DFT results

1. MoFeRhNi(100) surface in I$\bar{4}$m2, no. 119, 7.3 Å film: PET-OMat-S (machine-learned potential) specific surface energy 2.64 J/m2